First-principles data

r2SCAN predicts that a Zn atom (bonded to 4 O and 1 H; to 5 O without the defect; 1.94 Å from the defect) at an O vacancy holding one H (charge +1; as H on metal; the missing O was bonded to 1 In, 1 Ga and 2 Zn; nearest metals Ga at 1.9 Å, Zn at 2.3 Å, Zn at 2.4 Å, In at 2.5 Å and Zn at 3.2 Å) in a-InGaZnO4 (remark: not checked against measurements; a learned potential made the glass; without the cell's charged background, about 0.2 eV higher per unit of positive charge; with the core hole its sign may differ) has an initial-state Zn 1s binding energy relative to the average for zinc in the defect-free film of 0.18 eV and an initial-state Zn 1s core-level binding energy shift relative to the same atom in the defect-free structure of 0.10 eV.